Computed values

compound & symmetry & functional & result \\
\hline
Ba$_{10}$O(PO$_4$)$_6$ & P$\bar{6}$ & HSE06 & computed minimum vertical gap between the valence and conduction bands 3.82 eV; computed band gap including spin-orbit coupling 3.80 eV \\
Ti$_2$Nb$_3$Al$_2$Si$_2$(1 0 1) surface & Pnma & r²SCAN & non-dissociative CH$_4$ adsorption energy with the r2SCAN functional -0.32 eV \\
Co$_6$Sn$_2$B & Fm$\bar{3}$m & r²SCAN & calculated density 9.38 g/cm3; energy relative to competing phases 153 meV per atom; cohesive energy of the solid 4.47 eV atom⁻¹; DOS at E$_F$ 0.61 per eV per atom \\
thallium(I) metaborate (TlBO$_2$) & R$\bar{3}$c & r²SCAN & calculated density 6.55 g/cm3; energy relative to competing phases 41 meV per atom; cohesive energy of the solid 5.42 eV atom⁻¹ \\
Cs2Cu2ThS4 & C2/m & an optimally tuned hybrid (PBE-based, with a spin-orbit correction) & computed optimally tuned hybrid-functional separation between the lowest direct gap and the fundamental gap 0.00 eV \\
Ni2OsTe6 & P-31m & LDA & calculated density 8.92 g/cm3; energy relative to competing phases 85 meV per atom; DOS at E$_F$ 0.62 per eV per atom \\
Be$_2$NiAl$_2$GeO$_8$ & Pmc2$_1$ & r2SCAN+U & total magnetic moment per atom 0.00 μB/atom \\
VS & Cmcm & HSE06 & computed minimum vertical gap between the valence and conduction bands 2.47 eV \\